amorphous SiO<sub>2</sub> film surface with an areal OH density of 4.1/nm², reaction O-H* + MoOCl4 → O-MoOCl3* + HCl at a full inhibitor layer of acetic acid (bound by AcOH + OH* → C2H3O2* + H2O; 3.4 per nm²), less one molecule per cell,, cell footprint 1.45 nm², gas pressure set to 10 Pa by transition-state theory on HSE06-D3(BJ)//r2SCAN+rVV10 (remark: not checked against measurements; one patch of a glass that a learned potential made; the slab has a lower form; with estimated vibrations) → log10 of the net rate per site in s⁻¹ at 250 °C, ignoring competing reactions -1.7, log10 of the net rate per site in s⁻¹ at 400 °C, ignoring competing reactions -1.4, log10 of the net rate per site in s⁻¹ at 550 °C, ignoring competing reactions -1.2
amorphous Si<sub>3</sub>N<sub>4</sub> film surface with NH<sub>2</sub> and NH site densities of 4.3 and 4.3 nm⁻², respectively, reaction Ru(chd)(CO)3 → Ru(chd)(CO)2* + CO (Ru(chd)(CO)3 = tricarbonyl(1,3-cyclohexadiene)ruthenium) at a full inhibitor layer of acetic acid (bound by AcOH + NH2* → C2H3O2* + NH3; 4.3 per nm²), less one molecule per cell,, cell footprint 1.16 nm², gas pressure set to 10 Pa by transition-state theory on HSE06-D3(BJ)//r2SCAN+rVV10 (remark: not checked against measurements; an unconfirmed saddle; its edge-sharing tetrahedra may be unusually reactive; one patch of a glass that a learned potential made; the slab has a lower form; with estimated vibrations) → log10 of the net rate per site in s⁻¹ at 150 °C, ignoring competing reactions -12.3, log10 of the net rate per site in s⁻¹ at 250 °C, ignoring competing reactions -10.0, log10 of the net rate per site in s⁻¹ at 350 °C, ignoring competing reactions -8.5